Calculated properties

## Tl₂HgSn₃Cl₈ in R3m, #160
r2SCAN+rVV10 results
centre of gravity of the occupied Sn 5s states with respect to the top of the valence band: -4.80 eV
per-atom electron population of the occupied Sn(5p) states: 1.3
per-atom electron population of the occupied Cl(3p) states: 5.4
centre of gravity of the occupied Cl 3p states with respect to the top of the valence band: -2.81 eV

## AgPbBiSe₃ in P2₁/m, #11
r2SCAN+rVV10 results
centre of gravity of the occupied Bi 6s states with respect to the top of the valence band: -10.36 eV
per-atom electron population of the occupied Bi(6p) states: 2.3
per-atom electron population of the occupied Se(4p) states: 4.6
centre of gravity of the occupied Se 4p states with respect to the top of the valence band: -2.29 eV

## MnAl₂Te₄ in I4̄2m, #121
r2SCAN+rVV10 results
centre of gravity of the occupied Te 5p states with respect to the top of the valence band: -2.32 eV

## TlBaTeBr in R3̄m, #166
r2SCAN+rVV10 results
centre of gravity of the occupied Te 5s states with respect to the top of the valence band: -9.57 eV
per-atom electron population of the occupied Te(5p) states: 4.9
centre of gravity of the occupied Te 5p states with respect to the top of the valence band: -0.97 eV
per-atom electron population of the occupied Br(4p) states: 5.8
centre of gravity of the occupied Br 4p states with respect to the top of the valence band: -2.95 eV

## K2Pb3Br8 in C2/m
r2SCAN+rVV10 results
centre of gravity of the occupied Br 4p states with respect to the top of the valence band: -1.45 eV

## Rb₂TaNiSe₄ in Fddd, #70
r2SCAN+rVV10 results
centre of gravity of the occupied Se 4p states with respect to the top of the valence band: -2.91 eV

## CaInVCl₆ in P312, #149
r2SCAN+U+rVV10 results
centre of gravity of the occupied Cl 3p states with respect to the top of the valence band: -3.09 eV

## Y3In3USe8 in R-3m
r2SCAN+rVV10 results
centre of gravity of the occupied U 5f states with respect to the top of the valence band: -1.06 eV
per-atom electron population of the occupied Se(4p) states: 4.6
centre of gravity of the occupied Se 4p states with respect to the top of the valence band: -3.01 eV